{"formula": "manganese oxide (Mn₃O₄)", "sg": "Fd3̄m, #227", "xc": "LDA", "remark": "doubtful: it includes the strain energy of another functional's geometry", "ΔE_f [eV/atom]": -1.74, "measured": "Mn3O4 (I41/amd): formation enthalpy = -1387 kJ/mol (298 K)"}
{"formula": "Mn-Fe-Ni compound MnFeNi₆", "sg": "P4/mmm, #123", "xc": "SevenNet-0 (machine-learned potential)", "ΔE_f [eV/atom]": -0.05}
{"formula": "cadmium tin arsenide (CdSnAs₂)", "sg": "R3m, #160", "xc": "LDA", "ΔE_f [eV/atom]": -0.03, "measured": "CdSnAs2 (I-42d): formation enthalpy = -60.7 kJ/mol"}
{"formula": "tungsten molybdenum vanadium sulfide (W₂MoVS₈)", "sg": "Pmm2, #25", "xc": "PBE+rVV10L", "remark": "doubtful: it includes the strain energy of another functional's geometry", "ΔE_f [eV/atom]": -0.92}
{"formula": "strontium zirconium silicide (SrZrSi₂)", "sg": "Amm2, #38", "xc": "PBE", "remark": "doubtful: it includes the strain energy of another functional's geometry", "ΔE_f [eV/atom]": -0.42}
{"formula": "Sn₂CO₆", "sg": "C222, #21", "xc": "MACE-MPA-0 (machine-learned potential)", "remark": "doubtful: it relaxed to a cell whose proportions differ from the given one's by over 8%", "ΔE_f [eV/atom]": -1.23}
{"formula": "BaSrGe₂O₆", "sg": "P4/mmm, #123", "xc": "SevenNet-0 (machine-learned potential)", "ΔE_f [eV/atom]": -2.17}
{"formula": "Cu3Au-type Pt₃Mn", "case": "FM", "xc": "PBE", "ΔE_f [eV/atom]": -0.35}
{"formula": "GeSiCSn", "sg": "P3m1, #156", "xc": "MACE-MPA-0 (machine-learned potential)", "ΔE_f [eV/atom]": 0.42}
{"formula": "ZnPbSSe", "sg": "P3m1, #156", "xc": "rev-vdW-DF2", "ΔE_f [eV/atom]": -0.52}
{"formula": "copper tin oxide (CuSnO₂)", "sg": "P4mm, #99", "xc": "SevenNet-l3i5 (machine-learned potential)", "remark": "doubtful: it includes the strain energy of another functional's geometry", "ΔE_f [eV/atom]": -0.85}
{"formula": "NbPbSi₂Ge₄", "sg": "Pm, #6", "xc": "SevenNet-l3i5 (machine-learned potential)", "ΔE_f [eV/atom]": 0.18}
{"formula": "ScGa3O6", "sg": "Cm", "xc": "TPSS", "ΔE_f [eV/atom]": -2.33}
{"formula": "CaYNH2", "sg": "P-6m2", "xc": "PBE+D3(BJ)", "ΔE_f [eV/atom]": -0.39}
{"formula": "Mg2Cu3Au", "sg": "R-3m", "xc": "SevenNet-0 (machine-learned potential)", "ΔE_f [eV/atom]": -0.25}
{"formula": "MgGe₃Zn₂O₆", "sg": "P3m1, #156", "xc": "r²SCAN+rVV10", "ΔE_f [eV/atom]": -1.35}
{"formula": "potassium lithium molybdenum chloride (KLiMoCl₆)", "sg": "F4̄3m, #216", "xc": "PBEsol", "ΔE_f [eV/atom]": -1.29}
{"formula": "zinc vanadium oxide (ZnV₂O₄)", "sg": "I4₁/amd, #141", "xc": "PBE", "ΔE_f [eV/atom]": -2.15}
{"formula": "InAlO3", "sg": "R3c", "xc": "PBEsol", "remark": "doubtful: it includes the strain energy of another functional's geometry", "ΔE_f [eV/atom]": -2.31}
{"formula": "half-Heusler MgPtSb", "xc": "PBE", "ΔE_f [eV/atom]": -0.71}
{"formula": "Al-Rh compound Al₂Rh", "sg": "P4/mmm, #123", "xc": "r²SCAN", "ΔE_f [eV/atom]": -0.76}
{"formula": "Ca2Bi", "sg": "I4/mmm", "xc": "PET-MAD-S 1.6 (machine-learned potential)", "ΔE_f [eV/atom]": -0.92}
{"formula": "Si₃C₂Ge", "sg": "P3m1, #156", "xc": "LDA", "remark": "doubtful: it includes the strain energy of another functional's geometry", "ΔE_f [eV/atom]": 0.05}
{"formula": "lanthanum yttrium oxide (La₃YO₆)", "sg": "R3̄, #148", "xc": "PBE", "ΔE_f [eV/atom]": -3.50}
{"formula": "tin bismuth niobium oxide (Sn₂BiNbO₆)", "sg": "Pmm2, #25", "xc": "rVV10", "ΔE_f [eV/atom]": -1.79}
{"formula": "zinc tin oxide (ZnSnO₂)", "sg": "P4mm, #99", "xc": "PBE+D3(BJ)", "ΔE_f [eV/atom]": -1.13}
{"formula": "Ni₆Si₂Ge", "sg": "P6̄, #174", "xc": "vdW-DF-cx", "remark": "doubtful: it includes the strain energy of another functional's geometry", "ΔE_f [eV/atom]": -0.49}
{"formula": "Eu₃PBi", "sg": "P6̄m2, #187", "xc": "r²SCAN", "ΔE_f [eV/atom]": -0.93}
{"formula": "gallium aluminum nitride (GaAlN₂)", "sg": "P3m1, #156", "xc": "PET-OMat-S+D3(BJ) (machine-learned potential)", "ΔE_f [eV/atom]": -1.08}
{"formula": "cesium lithium niobium oxide (CsLiNb₂O₆)", "sg": "R32, #155", "xc": "SevenNet-0 (machine-learned potential)", "ΔE_f [eV/atom]": -2.26}
{"formula": "Al₃AsSb₂", "sg": "Cc, #9", "xc": "PBE", "remark": "doubtful: it includes the strain energy of another functional's geometry", "ΔE_f [eV/atom]": -0.25}
{"formula": "calcium lead platinum oxide (CaPbPt₃O₈)", "sg": "R3m, #160", "xc": "PBEsol", "remark": "doubtful: it includes the strain energy of another functional's geometry", "ΔE_f [eV/atom]": -1.08}